DFT results

DFT-PBEsol gives a sheet of NbO2 (+1.6% uniaxial strain along a shortest lattice vector, other dimensions held) (remark: doubtful: the cells may differ in a second way, such as a distortion that only some of them made, so their differences needn't come from the stated change) a mean NN distance of 2.062 angstrom, a shortest O–neighbor distance in the first coordination shell of 2.062 angstrom and a d_max from O to its first coordination shell of 2.094 angstrom.
DFT-PBEsol predicts that VCoSi (Pnma) (+1.12% shear strain between [001] and [010]) has a mean NN distance of 2.304 angstrom, a shortest Co–neighbor distance in the first coordination shell of 2.215 angstrom and a d_max from Co to its first coordination shell of 2.256 angstrom.